{"compound": "Si(111), with one H on each top Si atom", "system": "etch step (*Si)3Si(OH) + H2O2(g) → (*Si)2Si(OH)2 + *Si(OH) (H2O2 breaking the Si-Si back bond), 1.15 nm² cell", "method": "r²SCAN+rVV10", "remark": "its k-points omit Γ, so the gap may be too wide", "slab HOMO energy vs. vacuum before the reaction step [eV]": -4.98, "E_LUMO (slab, before reaction, vs. vacuum) [eV]": -3.56, "E_HOMO − E_vac of the slab (after the step, any gaseous product desorbed) [eV]": -5.14, "vacuum-referenced energy of the slab's lowest unoccupied state after reaction and desorption of any volatile product [eV]": -3.61}
{"compound": "α-cristobalite SiO2(101) with 4.9 × 10¹⁴ OCH3 cm⁻²", "system": "etch step (*O)3Si(OCH3) + HF(g) → (*O)2SiF(OCH3) + *OH (HF breaking the Si-O back bond), A_cell = 1.63 nm²", "method": "r²SCAN+rVV10", "slab HOMO energy vs. vacuum before the reaction step [eV]": -6.72, "E_LUMO (slab, before reaction, vs. vacuum) [eV]": -0.48, "change in outward dipole moment per cell from the initial surface to the transition state [e Å]": -0.07}